Crystal & Case & Theory & Remark & Net N growth per cycle (300 °C) [atoms/nm²] & Net Ti growth per cycle (300 °C) [atoms/nm²] \\
\hline
thermal ALD of TiN on N/Ti-terminated TiN(100) from Ti(N(CH3)2)3Cp, then H2, then NH3 & doses: 10 Pa for 2 s then 100 Pa for 10 s then 100 Pa for 10 s, with 5 s purges & a mean-field microkinetic model on optB88-vdW//rev-vdW-DF2 (worse than guessing on published processes) & this model missed its lab check; the model lacks some of a nitride's states, so a lack of growth may be false; growth from the precursor alone may be false; the model has no sink for the precursor's carbon, so any that stays limits growth; self-limited growth, with solid C favoured & 0.26 & 0.26 \\